{"formula": "bare (101) surface of anatase TiO2", "case": "ordered monolayer of the amine C10H6F17N (R-NH2 → RNH2*, R = 1H,1H,2H,2H-perfluorodecyl), surface density 2.58 molecules per nm², 1 in each cell", "xc": "rev-vdW-DF2", "tail gauche bond count [per cell]": 0, "mean number of surface anchoring bonds [per molecule]": 1, "molecule–substrate bond length d(N–Ti) [Å]": 2.29}
{"formula": "ZnSe", "sg": "F-43m, No. 216", "case": "full screw dislocation, Burgers vector 1/2⟨110⟩, line along ⟨110⟩, core structure: shuffle set, in the middle of a six-membered ring, dipole array with cores 20 Å apart", "xc": "r²SCAN", "remark": "the same calculation in HSE06 missed its lab check", "E_HOMO − E_VBM(bulk), with bulk Eg = 1.88 eV [eV]": 0.13, "lowest unoccupied state above the bulk valence band maximum, for a bulk band gap of 1.88 eV [eV]": 1.72}
{"formula": "gas-phase reaction In(iPr-amd)3 → In(iPr-amd)2 + iPr-amd", "case": "iPr-amd: N,N'-diisopropylacetamidinato", "xc": "r²SCAN-D4//PBE0-D3(BJ)", "remark": "not checked against measurements", "bond dissociation enthalpy, ΔH_298 [kJ/mol]": 316.7}
{"formula": "bare monoclinic HfO2(-111)", "case": "F atom (bonded to 3 Hf of the surface) of reacted WF6 (split into F5W (on Hf and O) and F (on Hf)), coverage 0.76 per nm²", "xc": "PBEsol ΔSCF on r²SCAN+rVV10 geometries", "remark": "not checked against measurements; other products may be lower", "ΔEB(F 1s) relative to W-bonded F in WF6 gas [eV]": -2.77}
{"formula": "Al", "sg": "Fm-3m", "case": "randomly placed interstitial B atoms, 5.8 per 100 lattice sites, atoms at rest, averaged over directions", "xc": "r²SCAN + Kubo-Greenwood on PBEsol geometries", "remark": "not checked against measurements", "residual resistivity ρ0 [μΩ cm]": 15.7, "residual resistivity per unit defect concentration [μΩ cm per % of sites]": 2.7}
{"formula": "one aluminum atom on an unsupported, defect-free monolayer of 1H-MoTe2", "xc": "RPBE on r²SCAN+rVV10 geometries", "remark": "the same calculation in r2SCAN+rVV10 missed its lab check", "E_ads at the most favorable site, referenced to the isolated atom, positive for binding [eV]": 1.15, "energy at the penetration transition state, referenced to the free atom [eV]": 0.60}
{"formula": "monoclinic P21/c ZrO2 co-doped with Al (12.5%) and Ta (12.5%) on the cation sublattice", "case": "zero external stress, random alloy modelled by one Zr24Al4Ta4O64 SQS", "xc": "r²SCAN+rVV10", "average Born effective charge of Al [e]": 3.45, "average Born effective charge of Zr [e]": 5.27, "average Born effective charge of Ta [e]": 6.21, "average Born effective charge of O [e]": -2.58}
{"formula": "amorphous indium gallium oxide with an atomic In:Ga ratio of 1:1", "case": "Ga atom (bonded to 4 O; 3.45 Å from the defect) at an O vacancy (charge 0; the missing O was bonded to 3 In and 1 Ga; nearest metals Ga at 1.8 Å, In at 1.8 Å, In at 2.2 Å, In at 2.5 Å and Ga at 3.3 Å)", "xc": "HSE06 on r²SCAN geometries", "remark": "such values missed their lab check; a learned potential made the glass", "quadrupole interaction constant C_Q of the ⁷¹Ga nucleus [MHz]": 9.8}
{"formula": "Ru thermal ALD process [RuCl2(CO)3]2/CH3CH2I/H2 on Ru(0001)", "case": "doses: 10 Pa for 2 s then 100 Pa for 10 s then 100 Pa for 10 s, with 5 s purges", "xc": "a mean-field microkinetic model on rev-vdW-DF2 (worse than guessing on published processes)", "remark": "this model missed its lab check; the model has no sink for the precursor's carbon, so any that stays limits growth; unlimited, CVD-like growth from an endless supply of gas", "net Ru gain per ALD cycle at a substrate temperature of 400 °C [atoms/nm²]": 20}
{"formula": "gaseous Rh(dmae)", "case": "name: (2-dimethylaminoethoxo)rhodium", "xc": "binary-encounter-Bethe (BEB) theory on Hartree-Fock orbitals with an ωB97M-V threshold", "remark": "not checked against measurements; Hartree-Fock's electronic state may differ from DFT's; a ground state's spin is unsure; spin-contaminated", "rate coefficient for ionization by electron impact (Maxwell–Boltzmann distribution, k_BT_e = 2 eV) [m³/s]": 9.9e-16, "rate coefficient for ionization by electron impact (Maxwell–Boltzmann distribution, k_BT_e = 3 eV) [m³/s]": 5.8e-15, "rate coefficient for ionization by electron impact (Maxwell–Boltzmann distribution, k_BT_e = 5 eV) [m³/s]": 3.1e-14, "rate coefficient for ionization by electron impact (Maxwell–Boltzmann distribution, k_BT_e = 10 eV) [m³/s]": 1.5e-13}
{"formula": "bare α-Al2O3(0001) slab", "case": "ordered monolayer of the phosphonic acid C6H7O3P (R-PO(OH)2 → RPO3H* + H*, R = phenyl, H* on a surface anion), surface density 5.11 molecules per nm², 2 in each cell", "xc": "rev-vdW-DF2", "remark": "this kind of calculation missed its lab check; protons moved, so the layer isn't quite the equation's product; includes a rearrangement of the surface", "film thickness from the topmost atom of the uncoated substrate to the topmost atom of the monolayer, ignoring hydrogen [Å]": 7.1}
{"formula": "2H-WSe2", "case": "hydrogen at an interstitial site next to a substitutional phosphorus impurity at the selenium site, 2H polytype, at the measured lattice, charge 0, atom: P with 1 H at 1.41 Å, 3 W at 2.38 Å and 1 Se at 3.05 Å, part of the defect", "xc": "HSE06 ΔSCF on r²SCAN geometries", "remark": "such values missed their lab check, which had only other elements", "P 2p core-level shift with respect to P_Se in the -1 charge state [eV]": 1.76}
{"formula": "amorphous SiO2 with 4.1 OH per nm²", "case": "etch step (*O)2SiF2 + H2O(g) + H2O(g) → (*O)SiF2(OH) + *OH + H2O(g) (H2O breaking the Si-O back bond, with a second H2O as the proton's relay; once the site has reacted with 1 HF), at the Si that starts bonded to F at 1.57, F at 1.58, O at 1.60 and O at 1.61 Å, whose 1.61 Å bond breaks, 1.45 nm² cell", "xc": "transition-state theory on r²SCAN+rVV10", "remark": "this method missed its lab check on barriers; one patch of a glass that a learned potential made; one site of one small amorphous model; the surface is metastable, as it has a lower form", "log10 of the rate constant in s⁻¹ for passage from the adsorbed state through the TS at 25 °C": -2.1, "log10 of the rate constant in s⁻¹ for passage from the adsorbed state through the TS at 250 °C": 3.2, "log10 of the rate constant in s⁻¹ for passage from the adsorbed state through the TS at 600 °C": 6.0}
{"formula": "CC(O)CC(CF2)O on Al-terminated θ-CuAl2(001)", "xc": "rev-vdW-DF2", "remark": "the surface itself rearranges", "shortest adsorbate-to-substrate C–Al bond distance [Å]": 1.95, "shortest adsorbate-to-substrate C–Cu bond distance [Å]": 2.03, "shortest adsorbate-to-substrate O–Al bond distance [Å]": 1.80, "maximum C–C bond distance in the adsorbate [Å]": 1.50, "d(C–O) in the adsorbate [Å]": 1.34, "d_max(C-F) within the adsorbate [Å]": 1.40}
{"formula": "α-phase In2Se3 monolayer", "case": "in a form with sixfold metals and the middle anion centred (AbCaB), on the polar form's lattice", "xc": "PBEsol", "remark": "not checked against measurements", "energy relative to the polar phase [meV per 5-atom cell]": 71.94}
{"formula": "monoclinic HfO2(010) between TiN(001) electrodes", "case": "N atom (bonded to 4 Ti at 1.95 to 2.12 Å; 2.2 Å from the defect's centre; in the electrode's outer plane) at a Ti vacancy (in the electrode's outer plane) in a stack", "xc": "r²SCAN", "remark": "one small model of the interface; the stack has a lower, rebuilt form", "ground-state atoms-in-molecules (AIM) charge on N [e]": -1.55}
{"formula": "In-Ga-Zn oxide (amorphous, 3:1:1 metal atomic ratio)", "case": "In atom (bonded to 6 O; 3.75 Å from the defect) at an O vacancy holding two H (charge 0; as two H on metals; the missing O was bonded to 1 In and 3 Zn; nearest metals Zn at 1.9 Å, Zn at 2.1 Å, In at 2.1 Å, Zn at 2.8 Å and Zn at 3.3 Å)", "xc": "LAK on r²SCAN geometries", "remark": "such values missed their lab check, which had only other elements; a learned potential made the glass; the sign means little, as η is near 1", "¹¹⁵In quadrupole coupling C_Q (eQV_zz/h) [MHz]": 210}
{"formula": "4H-SiC", "sg": "P63mc", "case": "vacancy of C next to a vacancy of C, 4H polytype, charge +1, spin 1/2, on the hexagonal site of C and the quasi-cubic site of C, about Cs symmetry, nucleus: C with 4 Si at 1.88 to 1.89 Å, 4.69 Å from the atom with the most spin, mean of 2 alike", "xc": "DD-PBE0 on HSE06 geometries", "isotropic ¹³C hyperfine coupling constant [MHz]": 6.38, "axial component b of the carbon-13 hyperfine tensor (A∥ = a + 2b) [MHz]": 1.19, "site spin magnetisation (Voronoi-cell integration) [electrons]": 0.011}
{"formula": "SiIN(CH3)2* → SiN(CH3)2* + I* on Si-terminated HfSi(210) (b < c < a)", "xc": "r²SCAN+rVV10//rev-vdW-DF2", "remark": "the same calculation in rev-vdW-DF2 missed its lab check; no saddle was found on the path", "top of the proposed energy profile, referenced to the adsorbed reactant [eV]": 0.15}
{"formula": "the reaction Mo(CH2CHCH2)Cp(CO)2* → MoCp(CO)2* + CH2CHCH2* on Mo(110) precovered with 1.1 (Cp) per nm²", "case": "1.75 nm² cell", "xc": "harmonic transition-state theory on RPBE//rev-vdW-DF2", "remark": "the saddle has no imaginary mode on a rigid slab; may be too fast, as any rise to the separated fragments isn't counted", "common logarithm of the reaction probability per surface collision from the gas phase at 300 °C, layer blocking not included": 0.0}
{"formula": "aqueous cleavage of the Si-Si bond of SiH-Si under the dimer of a nine-atom cage cut from Si(100) and capped with H (a cluster model of silicon) by water", "case": "microsolvated by 3 additional waters, in pure water, direct adduct-free channel", "xc": "LC-ωPBE-D3(BJ)/SMD//B3LYP-D4", "remark": "this method missed its lab check", "ΔG‡(25 °C, largest rise from reactants or any earlier minimum) [kJ/mol]": 140.7, "common logarithm of the transition-state theory (TST) rate per bond per second in pure water at 25 °C": -11.9}
{"formula": "AlN(10-10) passivated with one NH2 group on every outermost Al and one H atom on every outermost N", "case": "band of the N-H stretch of weakly hydrogen-bonded NH bonded to three Al (one mode per cell) at the reacting site before the step N-H* + MoO2Cl2 → N-MoO2Cl* + HCl, 0.9 nm² supercell", "xc": "PBEsol", "remark": "not checked against measurements", "integrated IR absorption intensity per cell, polarised along the surface normal [km/mol]": 23}
{"formula": "bare wurtzite ZnO(10-10) surface", "case": "N atom (in C3H8N; bonded to 2 C, and to 2 Zn of the surface) of the adsorbed product of the step Hf(NEtMe)4 → Hf(NEtMe)3* + NEtMe*, θ = 0.75 nm⁻²", "xc": "PBEsol ΔSCF on r²SCAN+rVV10 geometries", "remark": "its lab check passed, but had no case like this; the product may have lower forms", "N 1s binding energy (referenced to the vacuum level of the adsorbate-free surface, calibrated to one measured line) [eV]": 403.10}
{"formula": "substitutional Ga on one Si site 1.4 Å below the Si-terminated NiSi2(111) surface", "xc": "rev-vdW-DF2", "remark": "this method missed its lab check on pure metals", "Ga-on-Si defect formation energy E_f (chemical potentials: gas-phase GaH3 − 3/2 H2 for Ga, elemental solid for Si) [eV]": -1.47, "solute segregation energy (zero at the corresponding site 4.6 Å deep, negative where this site is more stable) [eV]": 0.25}